Calculated properties

HSE06-D3(BJ)//r2SCAN+rVV10 with a ωB97M-V cluster correction run on α-cristobalite SiO2(101) with 4.9 single Si-OH groups per nm², reaction O-WCl4* + Si2H6 → O-WHCl3* + SiH2(SiH3)Cl (ligand swap with a co-reactant; following O-H* + WCl5 → O-WCl4* + HCl; the grafted W is bonded to one O and one OH of the surface), 1.63 nm² cell (remark: not checked against measurements; the reference surface relaxed to a lower form) finished: adsorption energy prior to reaction, negative for binding = -0.44 eV, energy change on going from the separated reactants to the separated products = 0.23 eV, E_rxn with the gaseous product still adsorbed, relative to the separated reactants = -0.38 eV, desorption energy of the gaseous product = 0.61 eV